Calculated properties

At the GGA-PBE level, W2As3 (C2/m) (+0.8% uniaxial strain along [100]) shows a maximum first-shell W–neighbour separation r_max of 2.891 Å and a mean transverse strain ε_trans of -0.242 %.

According to GGA-PBEsol, monoclinic W2MoGe3Si3 (Cm, monoclinic) (+1.5% uniaxial strain along [001]) has a maximum first-shell W–neighbour separation r_max of 2.752 Å and a mean transverse strain ε_trans of -0.220 %.

According to r²SCAN, monoclinic WCS (C2/m, monoclinic) (at 7.5 GPa) has a maximum first-shell W–neighbour separation r_max of 2.176 Å and a change in cell volume of -2.933 %.

At the GGA-PBEsol level, monoclinic Hf4ZrW3C8 (Cm, monoclinic) (-1.2% biaxial strain in the (001) plane) shows a maximum first-shell W–neighbour separation r_max of 2.371 Å and a (001) out-of-plane strain of 0.813 %.

At the GGA-PBEsol level, TiWO5 (Amm2) shows a maximum first-shell W–neighbour separation r_max of 2.003 Å.

According to GGA-PBEsol, monoclinic HfW2TiO8 (Pm, monoclinic) (-2% uniaxial strain along [010]) has a maximum first-shell W–neighbour separation r_max of 2.072 Å and a mean transverse strain ε_trans of 0.616 %.

At the r²SCAN level, orthorhombic WTiGe2 (Pmm2, orthorhombic) shows a maximum first-shell W–neighbour separation r_max of 3.129 Å.

At the rev-vdW-DF2 level, monoclinic ordered W0.5Mo0.5O3 (P2_1/m, monoclinic) (-1.6% uniaxial strain along [010]) shows a maximum first-shell W–neighbour separation r_max of 2.057 Å and a mean transverse strain ε_trans of 0.876 %.

At the GGA-PBEsol level, monoclinic TaWC2 (C2/m, monoclinic) (-2.25% biaxial strain in the (001) plane) shows a maximum first-shell W–neighbour separation r_max of 2.301 Å and a (001) out-of-plane strain of 1.871 %.

According to GGA-PBE, MnP-type WP (Pnma) has a maximum first-shell W–neighbour separation r_max of 2.559 Å.

According to PBE+D3(BJ), monoclinic ordered WS1.5Se0.5 (Cm, monoclinic) (at 1 GPa) has a maximum first-shell W–neighbour separation r_max of 2.528 Å and a change in cell volume of -1.860 %.

At the r²SCAN level, monoclinic Ta2NbW2C5 (C2/m, monoclinic) (-1.5% uniaxial strain along [001]) shows a maximum first-shell W–neighbour separation r_max of 2.321 Å and a mean transverse strain ε_trans of 0.450 %.

According to PBE+D3(BJ), orthorhombic ordered W0.75Mo0.25S2 (Imm2, orthorhombic) (-1% uniaxial strain along [100]) has a maximum first-shell W–neighbour separation r_max of 2.410 Å and a mean transverse strain ε_trans of 0.168 %.

According to PBE+D3(BJ), NbW3S7Se (Cm) (+1% uniaxial strain along [100]) has a maximum first-shell W–neighbour separation r_max of 2.542 Å and a mean transverse strain ε_trans of -0.089 %.

According to r²SCAN, monoclinic ordered W0.6Mo0.4 (C2/m, monoclinic) (-1.6% biaxial strain in the (001) plane) has a maximum first-shell W–neighbour separation r_max of 2.743 Å and a (001) out-of-plane strain of 1.260 %.

At the GGA-PBE level, WCrGe2Si2 (Amm2) (+1% biaxial strain in the (001) plane) shows a maximum first-shell W–neighbour separation r_max of 2.721 Å and a (001) out-of-plane strain of -0.430 %.

According to GGA-PBE, orthorhombic IrWO5 (Amm2, orthorhombic) (+0.8% biaxial strain in the (001) plane) has a maximum first-shell W–neighbour separation r_max of 2.042 Å and a (001) out-of-plane strain of -0.300 %.

At the PBE+D3(BJ) level, orthorhombic W3MoS4Se4 (Pmm2, orthorhombic) (-2% biaxial strain in the (010) plane) shows a maximum first-shell W–neighbour separation r_max of 2.513 Å and a (010) out-of-plane strain of 0.715 %.

According to GGA-PBE, W2MoO9 (Cmmm) (+2% biaxial strain in the (010) plane) has a maximum first-shell W–neighbour separation r_max of 1.953 Å and a (010) out-of-plane strain of -0.628 %.

According to r2SCAN+D3(BJ), monoclinic W4SSe6Te (Cm, monoclinic) (-2.25% biaxial strain in the (100) plane) has a maximum first-shell W–neighbour separation r_max of 2.696 Å and a (100) out-of-plane strain of 1.033 %.

At the DFT-LDA level, HfWO5 (Pmn21) (-0.5% biaxial strain in the (010) plane) shows a maximum first-shell W–neighbour separation r_max of 2.100 Å and a (010) out-of-plane strain of 0.256 %.

At the r²SCAN level, TiV2W3N6 (Imm2) shows a maximum first-shell W–neighbour separation r_max of 2.145 Å.

At the GGA-PBEsol level, orthorhombic Ti2WMoSi4 (Pmm2, orthorhombic) shows a maximum first-shell W–neighbour separation r_max of 3.050 Å.

According to GGA-PBE, monoclinic CdZnW2O8 (P2, monoclinic) (-0.8% uniaxial strain along [001]) has a maximum first-shell W–neighbour separation r_max of 2.121 Å and a mean transverse strain ε_trans of 0.374 %.

According to GGA-PBE, Pb6W2O10Br3Cl (Amm2) (-1% uniaxial strain along [001]) has a maximum first-shell W–neighbour separation r_max of 1.939 Å and a mean transverse strain ε_trans of 0.235 %.

According to r²SCAN, monoclinic ordered NbW0.75Mo0.25 (Pm, monoclinic) (-3% biaxial strain in the (001) plane) has a maximum first-shell W–neighbour separation r_max of 2.943 Å and a (001) out-of-plane strain of 4.187 %.

According to GGA-PBE, WHfO4 (Cmmm) (-2.4% biaxial strain in the (001) plane) has a maximum first-shell W–neighbour separation r_max of 2.063 Å and a (001) out-of-plane strain of 2.868 %.

At the GGA-PBEsol level, orthorhombic WTiO4 (Cmmm, orthorhombic) (at 2 GPa) shows a maximum first-shell W–neighbour separation r_max of 2.010 Å and a change in cell volume of -0.759 %.

According to rVV10, WMo3Te8 (Imm2) (-0.8% biaxial strain in the (010) plane) has a maximum first-shell W–neighbour separation r_max of 2.763 Å and a (010) out-of-plane strain of 0.473 %.

According to GGA-PBEsol, WRe (Cmmm) (+2% biaxial strain in the (100) plane) has a maximum first-shell W–neighbour separation r_max of 2.727 Å and a (100) out-of-plane strain of -2.251 %.

At the GGA-PBEsol level, monoclinic ordered W0.75Mo0.25 (P2/m, monoclinic) (+1.5% uniaxial strain along [100]) shows a maximum first-shell W–neighbour separation r_max of 2.778 Å and a mean transverse strain ε_trans of -0.440 %.

According to GGA-PBE, orthorhombic SnWO5 (Pmn2_1, orthorhombic) has a maximum first-shell W–neighbour separation r_max of 2.107 Å.